Computed values

- Sr2Bi2O7 in Imma, neutral O vacancy, site 8h at 0 0.09 0.27, O-rich: DFT-r2SCAN formation energy of the unrelaxed defect 2.31 eV, change in total magnetic moment 0.0 Bohr magnetons
- Ti₆PdAl₃ in P2₁/m, neutral titanium vacancy, in the titanium-rich limit, 2e position at fractional coordinates 0.6, 0.25, 0.23: DFT-r2SCAN E_form 1.87 eV
- SrSb₂ in P2₁/m, (100) facet, outermost layer Sr, subsurface Sb: r2SCAN+rVV10 average surface stress (fxx + fyy)/2 (positive in tension) 0.1 N/m
- Mg3VO4 in Cmmm, (201) surface, ending in Mg3VO4 over Mg3VO4: r2SCAN+U unoccupied surface-state position below the conduction band edge 1.31 eV, average surface stress (fxx + fyy)/2 (positive in tension) 3.1 N/m
- Li₂CuW₂O₈ in P1̄, (21̄0) facet, outermost layer O (out of CuO₄), subsurface LiO₂, W, CuO₃ (out of CuO₄) and W, from the bulk band edges: DFT-r2SCAN conduction band minimum below the vacuum level 6.27 eV
- As₂Se₂S in C2/m, (001) facet, outermost layer As, subsurface Se: r2SCAN+rVV10 average surface stress (fxx + fyy)/2 (positive in tension) 0.2 N/m
- ZnSc₂S₄ thiospinel: DFT-r2SCAN mean atomic volume 20.6 Å³/atom
- rutile GeO₂, Nᵢ diffusion, +1 charge state: DFT-r2SCAN three-dimensional migration energy 0.93 eV
- diamond (C), complex of a carbon interstitial and a substitutional boron dopant: DFT-HSE06 binding energy (B_C⁻ + Cᵢ⁺ + h⁺ -> (B_C–Cᵢ)⁺, positive = bound) 2.84 eV, binding energy (B_C⁻ + Cᵢ⁺ -> (B_C–Cᵢ)⁰, positive = bound) 1.64 eV, binding energy (B_C⁻ + Cᵢ⁰ -> (B_C–Cᵢ)⁻, positive = bound) 0.35 eV, binding energy (B_C⁻ + Cᵢ⁻ -> (B_C–Cᵢ)²⁻, positive = bound) -0.50 eV
- Ir₂S₃ in Pbcn, iridium interstitial: r2SCAN with HSE06 band edges charge-state transition level (3+/2+) referenced to the VBM 0.22 eV, charge-state transition level (3+/2+) under the CBM 1.56 eV, charge-state transition level (2+/+) referenced to the VBM 0.47 eV, charge-state transition level (2+/+) under the CBM 1.31 eV, charge-state transition level (+/0) referenced to the VBM 0.69 eV, charge-state transition level (+/0) under the CBM 1.09 eV
- wurtzite ZnSe in P63mc, F on Se's site, in the growth that favours it most: r2SCAN with HSE06 band edges formation energy (EF = Eg/2) 1.21 eV
- LaLuO3 in Pnma, Zr on Lu's site: r2SCAN with HSE06 band edges (remark: further charges may be stable) zero-phonon line (ZPL) for hole capture at q = 0 5.10 eV, Franck–Condon relaxation energy on hole trapping by the 0 charge state 0.89 eV, mean phonon energy of the q → q + 1 hole-capture transition with q = 0 64 meV, Huang–Rhys factor (lower bound) for hole capture in the 0 charge state 14.0, crossing-point barrier for nonradiative multiphonon hole capture by the center in charge state 0 4.99 eV, emission peak energy for radiative hole capture in charge state 0 4.21 eV
- MgZn7Se8 in F-43m, Zn on Se's site, site 16e at 0.63 0.63 0.63: DFT-HSE06 full width at half maximum of the emission band at 300 K for hole capture at charge +1 0.42 eV
- w-AlN, complex of scandium replacing aluminum and carbon replacing nitrogen: DFT-HSE06 (remark: C_N–Sc_Al(+4) may not be converged) net magnetic moment of the defect with charge +4 1 Bohr magnetons
- CaNiGa2 in Cmcm, (100) surface, ending in CaNiGa2 over CaNiGa2: DFT-r2SCAN surface energy γ 1.36 J/m^2
- Cu₆Zn₃Sn₃Se₄S₈ in Cm, (010) facet, outermost layer Zn₃Sn₃Se₄S₂, subsurface Cu₆S₆, from the bulk band edges: DFT-HSE06 ionisation energy 5.68 eV
- ZrPd₂Pt₅ in I4/mmm, (114) facet, outermost layer ZrPd₂Pt₅, subsurface ZrPd₂Pt₅: DFT-r2SCAN surface energy γ 1.73 J/m^2
- AgTaS₃ in Cmcm, fluorine replacing sulfur, 4c position, (x, y, z) = (0, 0.9, 0.25), growth chemical potentials minimizing the defect's E_form: r2SCAN with HSE06 band edges formation energy (EF = Eg/2) 1.26 eV
- Ti₆Rh₇Al₁₆ in Fm3̄m, (110) facet, outermost layer TiAl₂ (out of Ti₂Al₂), subsurface 2 Al: DFT-r2SCAN electron work function 4.49 eV
- CrNbO4 in C2/m, (110) surface, ending in O over O and Cr: r2SCAN+U surface energy γ 1.03 J/m^2
- ferroelectric orthorhombic HfO₂, complex of a hafnium vacancy and titanium replacing hafnium: DFT-HSE06 (remark: the host may rearrange around Ti_Hf–v_Hf(0); the host may rearrange around Ti_Hf–v_Hf(-1); Ti_Hf–v_Hf can rearrange into a lower defect) charge-state transition level (0/-) referenced to the VBM 1.64 eV, charge-state transition level (0/-) under the CBM 4.44 eV
- Hf₅TaC₆ in C2/m, dilute Sr solute: DFT-r2SCAN (remark: it replaces Hf) solution energy at the solubility limit 4.01 eV, volume difference relative to the pure host 10.2 Å³ per solute atom
- Nb3Si2 in P4/mbm, (100) surface, ending in Si over Nb: DFT-r2SCAN electron work function 4.35 eV
- scheelite-type LuVO₄ in I4₁/a, hydrogen interstitial defect: r2SCAN with HSE06 band edges unpaired-spin count for q = +1 0.00, unpaired-spin count for q = 0 1